Simulation summary

Within DFT-r2SCAN, the (11-20) surface of Sc3HfPd4 [R-3m] (6.9 Å film) is found to have a work function Φ of 3.7 eV.